MgHgTe2 in P-4m2, neutral missing mercury atom, relative to the pure elements, supercell of 32 atoms by AM05 (remark: doubtful: it includes the strain energy of another functional's geometry) → formation energy 2.1 eV
CaMgTaN3 in P2_1/m by HSE → shortest distance between two atoms 1.935 Å
AgAl in C2/m by r²SCAN → lattice constant a 9.522 Å, lattice constant b 3.935 Å, lattice constant c 8.192 Å, density 6.798 g/cm³, mean distance to the nearest neighbour 2.698 Å, β of the conventional cell 120.9 °
Ag2CO3 in P21/m, Pt substituting for Ag, 1 in 12 by r²SCAN (remark: doubtful: the result may have an error that comes from the set-up or the analysis) → mean distance from the doped site to its 3 nearest neighbours 2.223 Å
InSn2 in I4/mmm, (001) surface, 7.4 Å film by WC → calculated band gap 0.0 eV
MoCo2Pt, (100)-oriented film, ~7 Å thick, outermost Co replaced by Ni by GGA-PBEsol → mean distance to the nearest neighbour 2.475 Å, height between the outermost atoms 5.463 Å, distance from a replaced site to the nearest atom of the rest of the film 2.445 Å
Mg8Au3Bi2 in Cmmm, neutral missing gold atom (12-fold site), relative to the pure elements, supercell of 26 atoms by HSE (remark: doubtful: it includes the strain energy of another functional's geometry) → formation energy 1.0 eV
Y2Au2Si3 in P2_1/m, neutral missing silicon atom (3-fold site), relative to the pure elements, supercell of 28 atoms by vdW-DF2 (remark: doubtful: it includes the strain energy of another functional's geometry) → formation energy -0.3 eV
Pd2Au2Bi(100) surface in P4/mbm, 7.2 Å thick film by HSE (remark: doubtful: it includes the strain energy of another functional's geometry) → surface energy 0.8 J/m2
La4SbSeS2 in Pmmm by GGA-PBEsol → volume 28 Å³/atom
NbAu4Ag in P4/mmm by GGA-PBEsol (remark: without LO-TO splitting) → highest zone-center phonon frequency 207 cm-1
In8GaSn6 in R-3 by GGA-PBEsol (remark: without LO-TO splitting) → highest zone-center phonon frequency 132 cm-1
MgHgSe2 in I-42d, neutral Mg vacancy, 32-atom cell, from the pure elements by GGA-PBEsol → formation energy 4.4 eV
Zn2MnNbO6 in P1 by HSE → calculated band gap 2.6 eV
WReSe4 in Pmmn by HSE06+D3(BJ) → calculated band gap 0.0 eV
Nb3Mo13 in Amm2, Re substituting for Mo (site 6 of 7), 1 in 26 by r²SCAN → substitution energy -0.1 eV
Ta4In in C2/m by r²SCAN → density of states within about 0.2 eV of the Fermi level 0.855 states/eV per atom
Sr3MgPd3 in Cmcm by r²SCAN → lattice constant a 4.449 Å, lattice constant b 11.30 Å, lattice constant c 14.61 Å, density 5.487 g/cm³, mean distance to the nearest neighbour 2.914 Å, mean distance from Mg to its 4 nearest neighbours 2.691 Å
Ta2RuSi2 in C2/m by GGA-PBEsol → formation energy -0.6 eV/atom
MnRuFeAl in R3m, neutral ruthenium on the manganese site, relative to the pure elements, supercell of 32 atoms by r²SCAN (remark: doubtful) → formation energy 0.6 eV
GeSi4 in I4_1/amd, phosphorus at the germanium position, 1/10 substitution by r²SCAN → calculated widest gap near the Fermi level 0.668 eV, calculated gap between filled and empty levels 0.000 eV; vs observed: Si0.8Ge0.2 (alloy, amorphous): optical gap 1.62 eV (film, hydrogenated (a-Si1-xGex:H), glow discharge)
Sr3Mg2Au4Ga2 in P-3m1, neutral gallium on the magnesium site, relative to the pure elements, supercell of 33 atoms by GGA-PBEsol → formation energy 0.2 eV
Ga4Al4As7Sb in Cm, neutral missing aluminum atom (site 4 of 4), relative to the pure elements, supercell of 32 atoms by MACE-MPA-0 (machine-learned potential) → formation energy 3.0 eV
CaLa3In8 in R3m by MACE-MPA-0 (machine-learned potential) → volume 28 Å³/atom
MgLa2VO6 in R-3, (11-20) surface, 8.3 Å film by r²SCAN → electron affinity 3.6 eV
NbW3S6Te2 in Cm, neutral missing sulfur atom (site 3 of 6), relative to the pure elements, supercell of 24 atoms by DFT-LDA (remark: doubtful: it includes the strain energy of another functional's geometry) → formation energy 3.6 eV
Co4ZnGa3 in P4/mmm by GGA-PBEsol → bulk modulus 197 GPa
Hf6ZrC3N4 in C2/m, neutral missing carbon atom (site 2 of 2), 42-atom supercell by HSE → density of states within about 0.4 eV of the Fermi level 0.198 states/eV per atom
PbFCl-type BiOBr, two-dimensional (2D) nanosheet, number of layers: 2 by mTASK → ionization energy 7.6 eV; vs observed: BiOBr (P4/nmm): ionisation energy 5.94 eV (as-prepared powder, UPS)
K2NiF4-type Ca2SiO4(001) surface in I4/mmm, 5.8 Å thick film by MACE-MPA-0 (machine-learned potential) → surface energy 0.8 J/m2
AgGa2AsSe2(100) surface in I-4m2, 8.0 Å thick film by HSE12 → calculated smallest direct gap 0.672 eV
Ta4MoSSe9 in R3m, neutral sulfur on the selenium site (site 2 of 9), relative to the pure elements, supercell of 45 atoms by rVV10 → formation energy -0.7 eV